Crystal  Symmetry  Theory  Result
CsNaRe2O8  P-3m1  r²SCAN  energy above the lowest-energy combination of other phases 14 meV per atom
Nb2Mn3Fe  P6_3/mmc  r²SCAN  energy above the lowest-energy combination of other phases -6 meV per atom; electronic DOS g(E_F) 0.75 per eV per atom
LaAuSn  P6_3mc  r²SCAN  energy above the lowest-energy combination of other phases 15 meV per atom; electronic DOS g(E_F) 0.07 per eV per atom
aluminium arsenate (AlAsO4)  P2/c  r²SCAN  energy above the lowest-energy combination of other phases 33 meV per atom
BaHg(CO3)2  P2_1/c  r²SCAN  energy above the lowest-energy combination of other phases 1 meV per atom
YNpIr3In  P-3m1  r²SCAN  energy above the lowest-energy combination of other phases 70 meV per atom; electronic DOS g(E_F) 0.54 per eV per atom
CdI2-type manganese dioxide  -  r2SCAN+rVV10  energy above the lowest-energy combination of other phases 91 meV per atom
CuAlP2Se6  P-31c  r2SCAN+rVV10  energy above the lowest-energy combination of other phases 6 meV per atom